[r2SCAN] tetragonal Sn4Mg3CaSr2 (P-4m2, tetragonal): absolute value of eQV_zz/h at the calcium nucleus = 0.877 MHz, max. NQR freq. (Ca) = 0.188 MHz
[r2SCAN] tetragonal Pt4Sr2As2P (I-4m2, tetragonal): absolute value of eQV_zz/h at the arsenic nucleus = 33.7 MHz, max. NQR freq. (As) = 17.5 MHz, zz component of the P electric-field-gradient tensor in its principal axis system = 1.60 ×10²¹ V/m², η_Q(P) = 0.00
[r2SCAN] Hf3NiIr2Zn2Al (Amm2): absolute value of eQV_zz/h at the zinc nucleus = 6.54 MHz, max. NQR freq. (Zn) = 1.95 MHz, zz component of the Al electric-field-gradient tensor in its principal axis system = 0.62 ×10²¹ V/m², η_Q(Al) = 0.16, absolute value of eQV_zz/h at the aluminum nucleus = 2.21 MHz, max. NQR freq. (Al) = 0.659 MHz
[r2SCAN] CaZn2(O2)(PO4)2 (C2/c): absolute value of eQV_zz/h at the zinc nucleus = 9.77 MHz, max. NQR freq. (Zn) = 2.76 MHz, zz component of the P electric-field-gradient tensor in its principal axis system = -2.11 ×10²¹ V/m², η_Q(P) = 0.93